Calculated properties

transition-state theory on HSE06-D3(BJ)//r²SCAN+rVV10 predicts that the etch step (*N)2(*NH)SiF + H2O(g) → (*N)(*NH)SiF(OH) + *NH (H2O breaking the Si-N back bond (to *N)) on a-Si3N4 with coverages of 4.3 nm⁻² for F and 4.3 nm⁻² for NH (at the Si that starts bonded to F at 1.59, N at 1.69, N at 1.80 and N at 1.84 Å, whose 1.84 Å bond breaks, 1.16 nm² cell) (remark: r2SCAN+rVV10 missed its lab check on barriers; its edge-sharing tetrahedra may be unusually reactive; one patch of a glass that a learned potential made; one site of one small amorphous model; the surface is metastable, as it has a lower form) has a log10 of the forward rate per vacant site (s⁻¹) from the gas at a reactant partial pressure of 1 Torr and 25 °C of -12.8, a log10 of the forward rate per vacant site (s⁻¹) from the gas at a reactant partial pressure of 1 Torr and 250 °C of -6.6, a log10 of the forward rate per vacant site (s⁻¹) from the gas at a reactant partial pressure of 1 Torr and 600 °C of -3.2, a log10(k/s⁻¹) for barrier crossing from the adsorbed state at 25 °C of -11.6, a log10(k/s⁻¹) for barrier crossing from the adsorbed state at 250 °C of -1.5 and a log10(k/s⁻¹) for barrier crossing from the adsorbed state at 600 °C of 3.8.
HSE06 hybrid DFT gives an O vacancy near the interface of amorphous La2O3 on amorphous SiO2 (5.8 Å into the amorphous SiO2 from interface 2, at a site bonded to 2 Si) (remark: one site in one model) a net spin moment of the cell at charge +2 of 0.00 Bohr magnetons and a minimum Si–Si distance across the vacancy (q = +2) of 5.61 Å.
transition-state theory on r²SCAN+rVV10 gives a single Re adatom at an A step (with a square microfacet) of Re(0001) (remark: this method missed its lab check on barriers; the prefactor is assumed, and may be tenfold off) an exchange rate per path for step descent at 100 °C of 110 s⁻¹.
ωB97M-V/C-PCM//B3LYP-D4 predicts that the aqueous cleavage of the Si-N bond of Si(OSi(OH)3)(OH)2-NHSiH3 (a cluster model of nitride with silica on it) by HO2⁻ (keeping its O-O bond) (3 further explicit waters, etchant at 1 mol/L, associative path) (remark: this method missed its lab check) has a Gibbs free energy of the product complex relative to the separated reactants at 25 °C of -39.9 kJ/mol.
HSE06-D3(BJ)//r²SCAN+rVV10 with a CCSD(T) cluster correction gives the reaction (O)2AlCl* + H2O → (O)2Al(OH)* + HCl (co-reactant's ligand exchange; following O-H* + AlCl3 → O-AlCl2* + HCl and then O-H* + O-AlCl2* → (O)2AlCl* + HCl; the grafted Al is bonded to two O and one OH of the surface) on OH-terminated amorphous SiO2 (4.1 OH nm⁻²) (1.45 nm² cell) (remark: r2SCAN+rVV10 missed its lab check on barriers; a lower path may exist; no saddle was found; one patch of a glass that a learned potential made) an activation energy from the adsorbed state of 1.79 eV and a largest energy rise from any state to any later state along the reaction coordinate, including product desorption of 1.79 eV.
PBEsol ΔSCF on r²SCAN+rVV10 geometries predicts that a Cl atom (bonded to 3 Pd of the surface) of the adsorbed product of the step TiCl4 → TiCl3* + Cl* on bare Pd(111) surface (coverage 0.95 per nm²) (remark: its lab check passed, but had no case like this; the product may have lower forms) has a binding energy of the Cl 2p3/2 photoemission line (zero at the Fermi level, calibrated using one measured line) of 198.12 eV.
DD-r²SCAN gives a rhodium dopant on a hafnium site (Rh_Hf) in HfZrO4 (space group Pc, monoclinic) (net spin 0 μB at charge -1 and 1 μB at charge -2) (remark: a lower electronic state was found; such barriers missed their lab check, and real ones can be far lower) a Marcus activation energy for electron capture by the defect in charge state -1 of 0.17 eV.
HSE06 hybrid DFT predicts that an interstitial molybdenum atom (Mo_i) in BiSbTe3 (space group P2/m, monoclinic) (an ordered alloy) (remark: a lower state may be missing; a further charge may be stable; this method missed its lab check) has a maximum stable charge state of 3 e and a lowest stable net charge of 0.00 e.
r2SCAN meta-GGA gives a hafnium dopant on an aluminum site adjacent to a silicon dopant on an aluminum site (Hf_Al–Si_Al) in rhombohedral LaAlO3 (space group R-3c, rhombohedral) (charge +2, C1 symmetry) a ⟨d(Si–O)⟩ over 6 O neighbors of the defect Si of 1.806 Å and a net integrated spin magnetization of 0 Bohr magnetons.
ωB97M-V/SMD//B3LYP-D4 predicts that the aqueous oxidation of the Si-H bond of Si(OH)-H on an edge of a ten-atom cage cut from silicon and capped with H, as on a (100) face (a cluster model of silicon) by peracetic acid with HF (3 further explicit waters, etchant at 1 mol/L, its parts already together, an alternative to the lowest path found, one-step oxidation) (remark: this method missed its lab check; probably too high, as this functional overestimates saddles with a long O-O bond) has a Gibbs energy of activation at 25 °C taken as the largest increase from the reactants or any preceding minimum of 122.8 kJ/mol.
harmonic transition-state theory on RPBE//rev-vdW-DF2 gives the reaction HF* → F* + H* on Si-terminated TaSi2(10-12) precovered with 19.6 F per nm² (1.53 nm² cell) (remark: the layer has a lower arrangement that the search missed; the surface itself rearranges; counts from the reactant's rearranged layer; the top may be too high, as its layer is in a higher form than the reactant's; may include a further rebuilding of the surface; a lower path, on which other bonds change too, may exist) a log₁₀ of the reaction probability per gas-surface collision at 300 °C, without blocking by the layer of -22.3.
r²SCAN+rVV10 gives layered hexagonal ZnO co-doped with 16.7 cat% Na and 16.7 cat% Ga, held flat (stress-free, one quasi-random Zn32Na8Ga8O48 cell) an ECN of Zn of 4.3, an average bond length of Zn of 2.023 Å, an ECN of Na of 4.9, an average bond length of Na of 2.215 Å, an ECN of Ga of 4.5 and an average bond length of Ga of 1.923 Å.
r²SCAN+rVV10//rev-vdW-DF2 gives SiH2Cl on Si-terminated Mo3Si(110) with 14.8 F atoms per nm² preadsorbed (1.35 nm² cell) (remark: the same calculation in rev-vdW-DF2 missed its lab check on clean surfaces; the surface itself rearranges; the layer rearranges into a lower form than its reference; the layer has a lower arrangement that the search missed; may include a further rebuilding of the surface) a formation energy relative to SiH4(g), HCl(g) and H2(g) of -0.90 eV and a change in adsorbate binding energy from the clean surface (positive = weakened, negative = strengthened) of 1.12 eV.
HSE06-D3//r²SCAN+rVV10 gives SiMe3(NHSiMe3) adsorbed on a free monolayer of WSe2 (coverage 0.66 per nm², intact) (remark: not checked against measurements) a binding energy to the surface (negative if bound) of -0.92 eV.
r²SCAN+rVV10 gives a surface Pt atom (bonded to H and 9 Pt; 0.1 Å above the adsorbate-free surface's top heavy atom) beside the adsorbed product of the step OH* → O* + H* (earlier: OH is adsorbed alone) on bare Pt(111) surface (coverage 0.94 per nm²) (remark: the program warned about the relaxation's electronic state; the product may have lower forms) a platinum–hydrogen bond length of 1.54 Å, a minimum Pt–Pt bond length of 2.75 Å and a longest Pt–Pt bond of 2.87 Å.
RPBE on r²SCAN+rVV10 geometries predicts that a shorted capacitor of polar (Pca21) Hf0.5Zr0.5O2 (001) between Ti-ended TiN(111) electrodes (8 cation planes thick, ordered alloy, rock-salt TiN strained to fit the film, abrupt single-domain model, polarization counted from cubic fluorite, with 1/2 N added for each outermost cation at its top interface, at the top electrode) (remark: the same calculation in r2SCAN+rVV10 missed its lab check; a band edge is near the Fermi level in r2SCAN+rVV10, so carriers may spill into the film; electrons in the film probably pin an interface's barrier; includes any change in the interface's bonding) has an electron barrier change ΔΦ_n upon polarization switching (away from the electrode minus toward it) of 0.86 eV.
RPBE on r²SCAN geometries predicts that Y_Ni substitutional defect in amorphous Ni50Ta50 (mean over sites) (remark: not checked against measurements; a learned potential made the glass; only 2 sites gave a value) has an E_sub with μ_Y and μ_Ni set to the bulk elements of 2.39 eV.
rev-vdW-DF2//r²SCAN+rVV10 gives SiH3(NiPr2) adsorbed on hydroxylated β-Ga2O3(010), with 5.8 terminal OH and 5.8 bridging OH per nm² (coverage 0.73 per nm², intact) (remark: not checked against measurements) a binding energy to the surface (negative if bound) of -0.76 eV.
r2SCAN meta-GGA gives a Ga dangling bond (backed by three N) near the interface of SiO2 on the polar faces of GaN (0.7 Å into the GaN from interface 1, the Ga face, (0001), of GaN against SiO2, total charge 0, reaction: among the atoms of Ga-H + HF, a step that breaks Ga-O and F-H and forms Ga-F and H-H) (remark: one path at one site in one model; a more direct path may be much lower; the H2 is bound to the site; an end point may not be fully relaxed; the top is that of the reactants' approach, before the bond breaks; the climb out of an intermediate well exceeds this barrier; more than one step, with one saddle converged; not checked against measurements) a forward barrier height of 0.29 eV.
harmonic transition-state theory on r²SCAN+rVV10//rev-vdW-DF2 gives the reaction Al(CH3CH(CH2)CH3)3* → Al(CH3CH(CH2)CH3)2* + CH3CH(CH2)CH3* on Al/Ni-terminated NiAl(110) precovered with 1.8 dmap per nm² (1.64 nm² cell, dmap: 1-dimethylamino-2-propoxide) (remark: the same calculation in rev-vdW-DF2 missed its lab check on clean surfaces' barriers; the layer rearranges into a higher form than its reference, and a lower one may exist; the search may have missed a lower arrangement of the layer; may be too fast, as any rise to the separated fragments isn't counted) a log10 of the rate constant of the forward reaction in s⁻¹ at 200 °C of 5.3, a log10 of the rate constant of the forward reaction in s⁻¹ at 300 °C of 6.1 and a log10 of the rate constant of the forward reaction in s⁻¹ at 400 °C of 6.7.
r2SCAN meta-GGA predicts that a copper dopant on a hafnium site (Cu_Hf) in zircon-type HfSiO4 (net spin 4 μB at charge +1 and 3 μB at charge 0) (remark: the same atoms are lower as another defect; the spin is unsure; one charge would lose its carrier to a band; this method missed its lab check) has a charge-state transition level (+/0) referenced to the VBM of -0.09 eV and a charge-state transition level (+/0) under the CBM of 6.09 eV.
r²SCAN+rVV10 predicts that a single Ni adatom on Si(100)-(2×1), with one OH and one H on each dimer, and every OH on the same side of the row (remark: it lies within the top layers, so is no ordinary adatom) has a shortest distance to an Si atom at the most stable adsorption site of 2.18 Å, an adatom height at the lowest-energy site, relative to the outermost atom of the clean surface of -2.39 Å, a Bader charge in the most favourable adsorption site of -0.61 e and an absolute Hirshfeld spin moment of the adatom at its most stable site of 0.00 Bohr magnetons.
HSE06 on r²SCAN geometries predicts that an O atom (bonded to 3 In and 1 Ga at 1.86 to 2.32 Å) in amorphous indium-gallium oxide (2:1 In:Ga) (defect-free, quenched sample 8) (remark: such values missed their lab check; a learned potential made the glass) has a nuclear quadrupole coupling constant C_Q of ¹⁷O of -3.55 MHz.
LAK on r²SCAN geometries predicts that C-doped InAlP2 (P-4m2, 6.25% of In sites substituted, 6.8×10²⁰ cm⁻³) (ordered alloy, periodic array of neutral dopants, at the undoped r2SCAN lattice, site symmetry m, no spin-orbit coupling) (remark: not checked against measurements; another form is close in energy, and other methods may prefer it; one dopant per cell can't show mixed charge states) has a number of free carriers each dopant contributes to the host bands of 0.00.